r²SCAN run on Si dangling bond (backed by three Si) with added S near the interface of SiO2 on Si0.75Ge0.25(001) strained to Si, depth in Si0.75Ge0.25 = 0.8 Å, relative to interface 2 (remark: one site in one model; a lower structure may be missing; the passivant also bonds to other atoms; the defect moves or rebonds away from this site; a nearby site is lower; its depth differs with its charge; the same calculation in HSE06 missed its lab check) finished: transition level above valence band of Si0.75Ge0.25 (0/-1) = 0.00 eV
r²SCAN run on Cu on Si's site near the interface of pseudomorphic Si0.75Ge0.25 on Si(001), 2.0 Å into the Si from interface 1, at a site bonded to 4 Si (remark: one site in one model) finished: transition level above valence band of Si0.75Ge0.25 (0/-1) = 0.08 eV, transition level above valence band of Si0.75Ge0.25 (-1/-2) = 0.49 eV